First-principles data

formula; symmetry; system; theory; E_f (close antisite pair) [eV]
intermetallic CoRu₃; P-6m2; Co_Ru + Ru_Co antisite pair, charge: 0; r²SCAN; 0.07